{"formula": "2H-VS2", "sg": "P63/mmc, No. 194", "case": "under +2.4% shear between [1-100] and [0001]", "xc": "r²SCAN+rVV10", "mean density of states in a window of roughly ±0.2 eV centred on E_F [states/eV per atom]": 0.178, "spin polarization ratio near the Fermi energy [%]": -47.90, "maximum spin magnetic moment on a single atom [μ_B]": 0.984}
{"formula": "NaFeP", "sg": "P4/nmm, No. 129", "case": "at 1.5 GPa", "xc": "r²SCAN-L", "mean density of states in a window of roughly ±0.2 eV centred on E_F [states/eV per atom]": 0.410}
{"formula": "Ti5Fe4Rh", "sg": "P4/mmm, No. 123", "xc": "TM", "mean density of states in a window of roughly ±0.2 eV centred on E_F [states/eV per atom]": 0.582, "spin polarization ratio near the Fermi energy [%]": 34.89, "maximum spin magnetic moment on a single atom [μ_B]": 0.499}
{"formula": "Sc4BiTe3", "sg": "Pmmm, No. 47", "case": "lattice parameters set to Sc4BiSe3 values", "xc": "optB88-vdW", "mean density of states in a window of roughly ±0.2 eV centred on E_F [states/eV per atom]": 0.562}
{"formula": "Sc2CrCo3", "sg": "R-3m, No. 166", "xc": "DFT (LDA)", "mean density of states in a window of roughly ±0.2 eV centred on E_F [states/eV per atom]": 0.831}
{"formula": "FeZn2Al6", "sg": "P-62m", "xc": "SCAN", "mean density of states in a window of roughly ±0.2 eV centred on E_F [states/eV per atom]": 0.399}
{"formula": "SnCdS2", "sg": "P-3m1", "case": "on the lattice of SnHgS2", "xc": "DFT (r2SCAN)", "mean density of states in a window of roughly ±0.2 eV centred on E_F [states/eV per atom]": 0.208, "average band velocity magnitude at E_F [10⁵ m/s]": 4.125, "Voigt–Reuss–Hill shear modulus [GPa]": 7.97, "E_VRH [GPa]": 20.98, "C11 [GPa]": 75.06, "C12 [GPa]": 28.99}
{"formula": "Au3SiTe4", "sg": "I-42m, No. 121", "xc": "PBEsol+D3(BJ)", "mean density of states in a window of roughly ±0.2 eV centred on E_F [states/eV per atom]": 0.479}